PBE0-D3(BJ)//ωB97X-D3(BJ) run on gas-phase reaction Ru(C2H5)Cp(CO)2 + Si(NH2)4 → Ru(C2H5)(NH2)(CO)2 + Si(NH2)3(cyclo[CHCHCHCHCH]), second reactant: a molecular model of an amino group; surface modeled: silicon nitride (remark: not checked against measurements; another of the model's groups binds in the highest saddle, which may lie too low) finished: enthalpy change at 298 K from the separated reactants to the singlet activated complex of step 1 of 2 = 97.8 kJ mol⁻¹
ωB97M-V//ωB97X-D3(BJ) run on vapor-phase ligand metathesis of Hf(CH3O)4 with SiH2Cl2 giving Hf(CH3O)3Cl and SiH2ClOCH3 (remark: not checked against measurements) finished: enthalpy change at 298 K from the separated reactants to the singlet activated complex of step 2 of 2 = -28.2 kJ mol⁻¹
r²SCAN-D4//ωB97X-D3(BJ) run on the gas-phase oxidative addition MoCl4 + GeH4 → MoH(GeH3)Cl4 (remark: the same calculation in ωB97M-V missed its lab check on activation energies; part of the path wasn't followed, so the barrier may be higher) finished: ΔH‡ (298 K, singlet, vs. separated reactants) = 113.6 kJ mol⁻¹
PW6B95-D3(BJ)//ωB97X-D3(BJ) run on gas-phase ligand exchange Rh(MeCp)(chd) + AlCl3 → Rh(chd)Cl + Al(MeCp)Cl2, chd: 1,3-cyclohexadiene (remark: not checked against measurements; one step's saddle wasn't found in DFT) finished: enthalpy change at 298 K from the separated reactants to the singlet activated complex of step 1 of 2 = -22.6 kJ mol⁻¹
PW6B95-D3(BJ)//ωB97X-D3(BJ) run on gas-phase ligand exchange Ti(N(CH3)2)3Cp + Zn(C2H5)2 → Ti(N(CH3)2)2(C2H5)Cp + Zn(N(CH3)2)(C2H5) (remark: not checked against measurements; part of the path wasn't followed, so the barrier may be higher) finished: ΔH‡ (298 K, singlet, vs. separated reactants) = 64.1 kJ mol⁻¹
r²SCAN-D4//ωB97X-D3(BJ) run on gas-phase reaction Hf(CH3)2Cp2 + Si(CH3)(OSiH3)3 → Hf(CH3)3Cp + Si(OSiH3)3(cyclo[CHCHCHCHCH]), second reactant: a molecular model of a methyl; surface modeled: a low-k organosilicate (remark: not checked against measurements; DFT didn't confirm the whole path; part of the path wasn't followed, so the barrier may be higher) finished: ΔH‡ (298 K, singlet, vs. separated reactants) = 262.5 kJ mol⁻¹
PBE0-D3(BJ)//ωB97X-D3(BJ) run on gas-phase reaction SiBr(NH2)3 + NH3 → Si(NH2)4 + HBr (remark: the same calculation in ωB97M-V missed its lab check on activation energies) finished: enthalpy change at 298 K from the separated reactants to the singlet activated complex of step 1 of 2 = 44.8 kJ mol⁻¹
CCSD(T)//ωB97X-D3(BJ) (ωB97X-V for some structures) run on gas-phase oxidative addition of CH4 to Ru(C6H6) to form RuH(C6H6)(CH3) (remark: the same calculation in ωB97M-V missed its lab check on activation energies; spin-contaminated; a lower saddle may exist; a far lower saddle may exist; its basis overbinds saddles with such heavy atoms, so the barrier is probably too low) finished: enthalpy change at 298 K from the separated reactants to the singlet activated complex of step 2 of 2 = -0.4 kJ mol⁻¹
ωB97M-V//ωB97X-D3(BJ) run on the gas-phase ligand exchange Ir(EtCp)(CO)2 + Al(CH3)3 → Ir(CH3)(CO)2 + Al(EtCp)(CH3)2 (remark: not checked against measurements) finished: enthalpy change at 298 K from the separated reactants to the singlet activated complex of step 1 of 2 = 106.9 kJ mol⁻¹
PW6B95-D3(BJ)//ωB97X-D3(BJ) run on vapor-phase ligand metathesis of IrCl(CO)3 with Si2H6 giving IrH(CO)3 and SiH3SiH2Cl (remark: not checked against measurements) finished: enthalpy change at 298 K from the separated reactants to the singlet activated complex of step 1 of 2 = 29.3 kJ mol⁻¹
r²SCAN-D4//ωB97X-D3(BJ) run on gas-phase ligand exchange Ti(CH3)CpCl2 + Al(CH3)3 → Ti(CH3)2CpCl + Al(CH3)2Cl (remark: not checked against measurements) finished: enthalpy change at 298 K from the separated reactants to the singlet activated complex of step 1 of 2 = -23.4 kJ mol⁻¹
PW6B95-D3(BJ)//ωB97X-D3(BJ) run on the gas-phase ligand exchange Rh(hfac)(CO)2 + Si2H6 → RhH(CO)2 + CF3C(O)CHC(CF3)OSiH2SiH3, hfac: hexafluoroacetylacetonate (remark: not checked against measurements) finished: enthalpy change at 298 K from the separated reactants to the singlet activated complex of step 1 of 2 = 54.4 kJ mol⁻¹